Hf3CrAl3Ge2 in P31m, neutral Al vacancy, 27-atom cell by PBEsol+DMFT => maximum PM-phase persistent d-shell moment 1.346 μB, largest instantaneous d-electron local moment 2.390 μB
FeCo5Ga4 in P4/mmm, (110) surface, 4.0 Å film by PBEsol+DMFT => maximum PM-phase persistent d-shell moment 2.511 μB, largest instantaneous d-electron local moment 2.750 μB
NaNiAsO<sub>4</sub> in P-1, #2, neutral O vacancy (3-fold site), periodic cell with 42 atoms by PBEsol+DMFT => maximum PM-phase persistent d-shell moment 1.877 μB, largest instantaneous d-electron local moment 1.911 μB
W<sub>5</sub>CrN<sub>6</sub> in P3m1, #156 by PBEsol+DMFT => maximum PM-phase persistent d-shell moment 1.882 μB, largest instantaneous d-electron local moment 2.466 μB